First-principles data

amorphous SiO₂ surface with OH at an areal density of 4.1 nm⁻², C atom (in a molecule with no bond to the surface; bonded to 3 H and C) of intact adsorbed EtSH, coverage 0.69 × 10¹⁴ cm⁻²
functional: r2SCAN+rVV10
remark: one small patch, and a learned potential made the glass; the surface is metastable, as it has a lower form
bond length d(C-H): 1.09 Å
C-C bond distance: 1.51 Å
Δz above the uppermost heavy atom of the adsorbate-free surface: -1.2 Å